When trigonal TiNbCAs(11-20) surface (P-3m1) (t_film = 4.9 Å) is calculated with PET-MAD-S 1.6 (machine-learned potential), the surface energy is 2.39 J/m².